Computed values

We ran r²SCAN on NdFeSi (P4/nmm) and found that its V/N is 19.6 Å^3/atom.
We ran our DFT code (LDA) on Tl in a dilute Cu–Tl alloy at 300 °C and −0.5 GPa (remark: positive pressure is hydrostatic tension) and found that its solute relaxation volume is 11.8 Å3, its hopping attempt frequency is 2.20 THz, its E_a for solute diffusion is 1.76 eV and its log₁₀[D_solute/(cm² s⁻¹)] is -17.50.
When O2RbSc (P6_3/mmc, hexagonal) is calculated with NEVPT2, the position of the Cr³⁺ ⁴T_2 absorption band is 1.83 eV and the position of the Cr³⁺ ⁴T_1(⁴F) absorption band is 2.80 eV.
When the −1%-strained surface with Cl-Si-O-Si-OH dimer units is calculated with VASP (PBE, half hole), the ΔBE(O 1s) is -0.65 eV and the Si 2p core-level shift of the left atom is 1.77 eV.